Simulation summary

PBEsol predicts that MgZn$_4$SSe$_4$ (I$\bar{4}$m2) (uniaxial strain ε = +2% along [001]) has a strain energy E$_s$ of 1.333 meV per atom and a stress along the uniaxial loading direction (positive for tension) of 0.979 GPa.
r2SCAN gives TiCrSn2O8 (Immm) a cell volume per atom of 11.0 Å^3/atom.
r2SCAN gives Mn2OSe (Fdd2) a directionally averaged hole effective mass (harmonic mean) of 2.218 m_0 and a largest local magnetic moment (spin contribution) of 4.013 μB.
PBEsol gives Mg$_2$Zr$_2$Zn (I4/mmm) a DOS near E$_F$ (about ±0.2 eV) of 0.690 states/eV per atom, a polycrystalline shear modulus in the Voigt-Reuss-Hill approximation of 34.86 GPa, a Young's modulus (Voigt–Reuss–Hill average) of 89.83 GPa, an elastic modulus C$_{11}$ of 102.2 GPa, an elastic modulus C$_{12}$ of 60.61 GPa and an elastic modulus C$_{13}$ of 56.91 GPa.